DFT results

Q: What does r2SCAN+U give for Ti3K2F11 (space group Pmm2)?
A: The magnetization M is 0.00 μ_B/atom.